First-principles data

Crystal & Space group & System & Theory & Result \\
\hline
Mg3Zn2Se5 & I-4m2 & +2% uniaxial strain along [110] & optB88-vdW & E$_{strained}$ − E$_{unstrained}$ 1.148 meV atom⁻¹; uniaxial stress σ (positive in tension) 0.711 GPa \\
Zr$_2$PtS$_6$ & P$\bar{3}$m1, #164 & +3% uniaxial deformation along [1$\bar{1}$00] & r2SCAN+D3(BJ) & E$_{strained}$ − E$_{unstrained}$ 8.664 meV atom⁻¹; uniaxial stress σ (positive in tension) 4.351 GPa \\
Pt$_3$Ag$_2$Cu & P$\bar{3}$m1, #164 & +2% uniaxial deformation along [11$\bar{2}$0] & EAM (force field) & E$_{strained}$ − E$_{unstrained}$ 3.133 meV atom⁻¹; uniaxial stress σ (positive in tension) 3.330 GPa \\
β-As2Te3 & R-3m & +1.6% biaxial strain in the (0001) plane, other dimensions held & DFT (LDA) & E$_{strained}$ − E$_{unstrained}$ 5.336 meV atom⁻¹; mean in-plane stress (negative in compression) 1.985 GPa \\
kawazulite (Bi$_2$Te$_2$Se) & - & +1.5% uniaxial deformation along [1$\bar{1}$00] & PET-OMat-S+D3(BJ) (machine-learned potential) & E$_{strained}$ − E$_{unstrained}$ 0.953 meV atom⁻¹; uniaxial stress σ (positive in tension) 0.671 GPa \\
Ta5Fe & P4/mmm & +1.2% biaxial strain in the (100) plane & EAM (force field) & E$_{strained}$ − E$_{unstrained}$ 2.476 meV atom⁻¹; mean in-plane stress (negative in compression) 2.001 GPa \\
Mg$_2$AgInSe$_4$ & I$\bar{4}$2m, #121 & +0.75% isotropic strain within the (100) plane & DFT (r2SCAN) & E$_{strained}$ − E$_{unstrained}$ 0.402 meV atom⁻¹; mean in-plane stress (negative in compression) 0.314 GPa \\
AgCuMgSnTe$_4$ & I$\bar{4}$, #82 & +1% uniaxial deformation along [001] & DFT (r2SCAN) & E$_{strained}$ − E$_{unstrained}$ 0.284 meV atom⁻¹; uniaxial stress σ (positive in tension) 0.289 GPa \\
NaAg2ScCl6 & R-3 & +1% uniaxial strain along [1-100] & PET-OMat-S+D3(BJ) (machine-learned potential) & E$_{strained}$ − E$_{unstrained}$ 0.203 meV atom⁻¹; uniaxial stress σ (positive in tension) 0.275 GPa \\
Li$_3$AgCl$_4$ & R3m, #160 & +1% isotropic strain within the (0001) plane & SevenNet-l3i5 (machine-learned potential) & E$_{strained}$ − E$_{unstrained}$ 0.485 meV atom⁻¹; mean in-plane stress (negative in compression) 0.342 GPa \\
AcZn$_2$PN$_4$ & I$\bar{4}$2m, #121 & +0.75% isotropic strain within the (100) plane & PET-MAD-S 1.6+D3(BJ) (machine-learned potential) & E$_{strained}$ − E$_{unstrained}$ 1.007 meV atom⁻¹; mean in-plane stress (negative in compression) 1.716 GPa \\
Ge$_4$RuP$_4$ & P1, #1 & +1.5% isotropic strain within the (001) plane & DFT-PBEsol & E$_{strained}$ − E$_{unstrained}$ 5.324 meV atom⁻¹; mean in-plane stress (negative in compression) 3.118 GPa \\
A15 Nb$_3$In & - & -1% isotropic strain within the (110) plane & PET-OMAD-S (machine-learned potential) & E$_{strained}$ − E$_{unstrained}$ 1.287 meV atom⁻¹; mean in-plane stress (negative in compression) -1.193 GPa \\
MgY4Se7 & Cm & +1% uniaxial strain along [010] & DFT (r2SCAN) & E$_{strained}$ − E$_{unstrained}$ 0.863 meV atom⁻¹; uniaxial stress σ (positive in tension) 1.099 GPa \\
KIF$_2$ & P6$_3$/mmc, #194 & +3% isotropic strain within the (10$\bar{1}$0) plane & PET-MAD-S 1.6 (machine-learned potential) & E$_{strained}$ − E$_{unstrained}$ 4.641 meV atom⁻¹; mean in-plane stress (negative in compression) 0.896 GPa \\
RbTaSCl$_4$ & C2, #5 & +2% isotropic strain within the (010) plane & DFT-PBEsol & E$_{strained}$ − E$_{unstrained}$ 1.168 meV atom⁻¹; mean in-plane stress (negative in compression) 0.329 GPa \\